Ni substituting for Ir in Hf2MnIr (Fm-3m) (1 in 8) was studied in PBEsol (remark: doubtful), where its net spin moment of the cell equals 0.831 μB and its largest spin moment on one atom equals 0.321 μB.

Ir substituting for In in β-InSe (P63/mmc) (1 in 16) was studied in r2SCAN+D3(BJ) (remark: doubtful), where its net spin moment of the cell equals 0.222 μB and its largest spin moment on one atom equals 0.130 μB.